According to RPBE, HBr on clean Nb(110) (associative (non-dissociative) adsorption at 0.81 nm⁻²) (remark: at best metastable, as a reacted form is lower in r2SCAN+rVV10) has a shortest adsorbate–surface Br–Nb distance of 2.99 Å. At the HSE06 on r2SCAN geometries level, Sb-doped CdTe (F-43m, 4.5×10²⁰ cm⁻³, 3.12% of Te sites substituted) (periodic dopant array, charge state q = 0, cell fixed to the undoped r2SCAN+rVV10 lattice, no SOC) (remark: this method missed its lab check; the mass is rough, as the band is strongly mixed) shows a m*<sub>opt</sub> (holes) of 0.596 m_e and an unscreened plasma energy ħω_p of 1.02 eV. At the RPBE on rescaled r2SCAN geometries level, an unsupported 1.12-nm-thick nanosheet with (101) faces, made of CuAl<sub>2</sub> in No. 140 (18-atomic-layer slab, Al-terminated on both sides, unrelaxed spacing of 0.34 Å to the subsurface Cu layer, ordered Cl adlayer of 4.3 atoms/nm² on the top surface) (remark: not checked against measurements; for the clean film: partly reconstructed from the ideal cut) shows an energy of adsorption per chlorine atom from 1/2 Cl<sub>2</sub>, negative when bound, neglecting zero-point vibrations of -2.17 eV. At the ωB97M-V//ωB97X-D3(BJ) level, gaseous La(OAc)3 (name: tris(acetato)lanthanum) shows an O 2p contribution to the hole orbital after ionisation without geometry relaxation of 94 % and a r.m.s. radius of the orbital that loses an electron on vertical ionisation of 2.7 Å. At the DD-RSH-CAM level, a Ce-for-Zr substitution (Ce<sub>Zr</sub>) in HfZrO<sub>4</sub> in No. 65 (remark: a further charge may be stable; not checked against measurements) shows a minimum stable charge q<sub>min</sub> of -1 e. At the r2SCAN ΔSCF level, an O atom (of a hydroxyl; neighbours Zn at 2.02 Å (which has 4 O), In at 2.21 Å (6 O), In at 2.42 Å (5 O); H at 0.986 Å; 0.99 Å from the defect) at interstitial H (charge -1; as a hydroxyl; nearest metals Zn at 2.5 Å, Zn at 2.5 Å, Zn at 2.6 Å, Zn at 2.7 Å and In at 2.9 Å) in non-crystalline In-Zn oxide of metal composition In:Zn = 1:5 (remark: a learned potential made the glass; it may ionize in a larger cell; metals trap two of the electrons, and in HSE06 such forms are almost never as stable as charge +1; includes a lasting rearrangement of the glass; without the cell's charged background, about 0.2 eV higher per unit of positive charge) shows an O 1s core-level shift (CLS) from the mean O binding energy in the pristine film of 1.37 eV. According to DFT-HSE06, Zn-on-Si substitutional defect near the amorphous SiO<sub>2</sub>/amorphous InGaZnO<sub>4</sub> heterointerface (4-coordinated site (all O) in amorphous SiO<sub>2</sub>, 2.3 Å away from interface 1) (remark: one site in one model; includes a wider rearrangement of the stack; involves a charge at which the stack's own anions bond to each other; not converged with the cell's size; this method missed its lab check) has an effective U for charge state +1 of 0.50 eV, an effective U for charge state 0 of 1.00 eV and an effective U for charge state -1 of 0.35 eV. According to ωB97M-V/SMD//B3LYP-D4 with 12 explicit outer waters plus a DLPNO-CCSD(T) correction found without them, the reaction [Ge(OH)<sub>6</sub>]²⁻ + C<sub>2</sub>H<sub>6</sub>O<sub>2</sub> ⇌ [Ge(C<sub>2</sub>H<sub>4</sub>O<sub>2</sub>)(OH)<sub>4</sub>]²⁻ + 2 H<sub>2</sub>O in aqueous solution (ligand, in any protonation state: ethylene glycol) (remark: not checked against measurements, and ωB97M-V/SMD's mean absolute error on binding constants is 2.5 log units) has a decadic logarithm of K<sub>eq</sub> at 25 °C of 4.6. At the DFT-HSE06 level, Hf on Al's site next to La on Al's site in alpha-Al2O3 in R-3c (charge +2, spin 1/2, about C1 symmetry, nucleus: O with 4 Al at 1.85 to 1.97 Å, 2.58 Å from the atom with the most spin) shows an atomic p spin population ρ<sub>p</sub> (PAW sphere) of 0.023 electrons. At the RPBE//rev-vdW-DF2 level, the reaction Ru(chd)(CO)3* → Ru(CO)3* + chd* on Al-terminated RuAl(100) precovered with 4.3 C2H5 per nm² (1.61 nm² cell, chd: 1,3-cyclohexadiene) (remark: any barrier to entering the layer is left out) shows a transition-state energy relative to the gas-phase reactant of 2.68 eV. At the r2SCAN+rVV10 level, the etch step Br2(g) → Br (on 1 O) + Br (on 1 Sn) (Br2 breaking its Br-Br bond) on SnO<sub>2</sub>(110) (rutile, P4_2/mnm, clean surface) (A<sub>cell</sub> = 1.29 nm²) (remark: may be too low, as electrons may enter the slab's coarsely sampled conduction band; sensitive to the slab's thickness; charges from the smooth valence density) shows a net Bader charge on the Sn atom involved in the reaction at the transition state of 2.42 e and a net Bader charge on the O atom involved in the reaction at the transition state of -1.00 e. At the rev-vdW-DF2 level, solid Fe2(iPr-amd)4 (crystal of discrete molecules packed in C2/c, 2 f.u. in the primitive cell) shows a crystal density of 1.219 g/cm3 and a lattice parameter (unique axis) of 9.560 Å. According to B3LYP-D4/C-PCM, the cleavage of the Ge–O bond by H<sub>3</sub>PO<sub>4</sub> in water for the Ge(OH)<sub>3</sub>-OGe(OH)<sub>3</sub> cluster model of GeO<sub>2</sub> (etchant 1 mol dm⁻³, 1 additional explicit solvent water, associative mechanism) (remark: this method missed its lab check) has a Gibbs free energy at 25 °C of the upper point relative to the lower point (points taken from the ωB97M-V barrier) of 48.2 kJ mol⁻¹. According to CCSD(T)//ωB97X-D3(BJ), Cl atom loss from gaseous WCl<sub>4</sub>Br to form WCl<sub>3</sub>Br (remark: not checked against measurements; some of this molecule's thresholds have a large triples correction) has a D_0 of 2.71 eV. According to DFT-r2SCAN, interstitial Rh in a-C:H (36 at.% H) (charge 0 e, most stable site in each amorphous cell, cell-averaged) (remark: not checked against measurements; the glass is a bond-switching model; the glass settled further in some cells) has an insertion energy relative to bulk Rh of 1.49 eV and a solution energy relative to a free rhodium atom of -3.92 eV. According to ωB97M-V/SMD//B3LYP-D4 with no outer waters, the aqueous conversion of [TiCl2(OH)(H2O)3] (octahedral, doublet) to [TiCl2(OH)(H2O)2] (trigonal bipyramidal, doublet) (balanced by liquid water) (remark: not checked against measurements) has a standard free energy change ΔG° at 25 °C of 14.2 kJ mol⁻¹.